DFT-r2SCAN gives IrAl3 [No. 194] (Na3As-type, (01-10)[2-1-10] shear, other stress components relaxed) a bond distance r_Ir–Al (bond with the largest elongation, shear strain 17.5%) of 3.254 Å, a bond distance r_Ir–Al (bond with the largest elongation, shear strain 21%) of 3.359 Å and a bond distance r_Ir–Al (bond with the largest elongation, shear strain 21.9%) of 3.389 Å.